Computed values

According to HSE06 on r2SCAN geometries, an O atom (bonded to 3 Ga; 2.68 Å from the defect) at interstitial H (charge -1; as H on metal; nearest metals Ga at 1.5 Å, Ga at 2.8 Å, Ga at 3.1 Å, Ga at 3.3 Å and In at 3.4 Å) in amorphous indium-gallium oxide (1:5 In:Ga) (remark: such values missed their lab check; a learned potential made the glass; usually not the lowest form at this charge) has a quadrupole coupling C_Q of ¹⁷O of 5.30 MHz.

At the PBE0-D3(BJ)//ωB97X-D3(BJ) level, the gas-phase ion-pair formation e⁻ + GaH(NMe2) → Ga(NMe2)⁺ + H⁻ + e⁻ (remark: not checked against measurements) shows a thermochemical threshold energy at 0 K of 8.01 eV.

At the DFT-PBEsol level, the Σ11(332)[11̄0] symmetric tilt boundary in an fcc Au bicrystal (remark: not checked against measurements) shows a work of separation of 1.70 J/m².

According to r2SCAN with spin–orbit coupling + Boltzmann transport with a constant mean free path, PtPb₂ in No. 140 (r2SCAN structure) (remark: not checked against measurements) has a transverse orbital magnetoresistance Δρ/ρ (averaged over three axes, with field times mean free path at 100 T nm) of 2.1 %, a transverse orbital magnetoresistance Δρ/ρ (averaged over three axes, with field times mean free path at 1000 T nm) of 66 %, a longitudinal orbital magnetoresistance Δρ/ρ (averaged over three axes, with field times mean free path at 100 T nm) of 1.2 % and a longitudinal orbital magnetoresistance Δρ/ρ (averaged over three axes, with field times mean free path at 1000 T nm) of 24 %.

According to ωB97M-V//ωB97X-D3(BJ), the gas-phase dissociation ZrF2(NMe2)⁻ → ZrF(NMe2)⁻ + F (remark: not checked against measurements) has a dissociation energy at 0 K of 6.86 eV.

At the ωB97M-V//r2SCAN+rVV10 level, F₂ on OH/H-terminated Si(100)-(2×1), one of each per dimer, with the OH groups all on one side of the dimer row (coverage 0.85 per nm², reacted: split into 2 × F (on Si), 1 F-F bond opened) (remark: not checked against measurements) shows a reactive adsorption energy from the gas (negative if exothermic) of -8.30 eV.

At the DFT-r2SCAN level, an O self-interstitial in bixbyite In₂O₃ in No. 206 (net spin 1 μB at charge +1 and 0 μB at charge 0) (remark: from an extrapolated curve; such barriers missed their lab check, and real ones can be far lower) shows a Marcus capture barrier (electron capture at charge +1) of 0.04 eV.

According to rev-vdW-DF2, the band of the antisymmetric N-C stretch of CH3 bonded to N (mixed with the rock of CH3 bonded to N; skeletal bend at Ru bonded to N and 9 Ru; one mode per cell) at the reacting site before the step NMe2* + H* → HNMe2 (earlier: HNMe2 dissociates at a bond to H) on bare Ru(0001) (1.0 nm² cell) has a mean length of the stretching bonds of 1.468 Å.

According to optB86b-vdW, double-layer α-In₂Se₃ with an AbBcA lower layer (4-fold side down) and a BaCcB upper layer (4-fold side up) (under a vertical pressure of 4 GPa, sites lettered from the bottom, anions in capitals) (remark: not checked against measurements; a layer's own planes slip at some shifts, so it may keep its form only by symmetry) has an electrostatic potential step (vacuum above minus below) of 61.8 mV, an interlayer shear mode of rigid layers of 21.8 cm-1, an interlayer breathing mode of rigid layers of 38.1 cm-1 and a mean electrostatic potential at the upper layer's atoms minus the lower's of 61.9 mV.

At the PBE0-D3(BJ) level, the gas-phase reaction Zr(nBu)Cl3 → ZrHCl3 + C4H8 (C4H8: 1-butene) (remark: not checked against measurements) shows a reaction enthalpy at 298 K of 148.4 kJ/mol and a reaction entropy at 298 K and 1 bar of 163 J/(mol K).

According to B2GP-PLYP-D3(BJ)//ωB97X-D3(BJ), gaseous AlCl3(AsH3) (name: (arsine)trichloroaluminium) (remark: not checked against measurements; DFT may falsely share the charge between the ion's pieces) has an adiabatic ionization energy (the cation is in loosely held pieces) of 9.76 eV.

At the B2GP-PLYP-D3(BJ)//ωB97X-D3(BJ) level, gaseous Rh(MeCp)(C4H6) (name: (butadiene)(methylcyclopentadienyl)rhodium) (remark: not checked against measurements; the ion is at best metastable) shows an adiabatic electron affinity (the anion is rearranged) of -0.55 eV and an anion vertical detachment energy (the anion is rearranged) of 1.44 eV.